Computed values

formula & case & method & remark & log10 of the uptake rate on TiN(100) over that on Si3N4 at 150 °C & log10 of the uptake rate on TiN(100) over that on Si3N4 at 250 °C & log10 of the uptake rate on TiN(100) over that on Si3N4 at 350 °C \\
\hline
bare TiN(100) versus amorphous Si3N4 with 4.3 NH2 and 4.3 NH per nm² & initial uptake of tricarbonyl(trimethylenemethane)ruthenium after the inhibitor butyltrihydroxysilane (100 Pa; a full layer wherever it stays), precursor at 10 Pa & transition-state theory on optB88-vdW//r2SCAN+rVV10 (no better than guessing on published processes) & r2SCAN+rVV10 missed its lab check on sticking probabilities; first steps on ideal surfaces, not a film's selectivity; one patch of a glass that a learned potential made; the slab has a lower form; this approach missed its lab check on selectivity; uptake on Si3N4 is rough; uptake on TiN(100) may be too low & -79.7 & -64.9 & -54.8 \\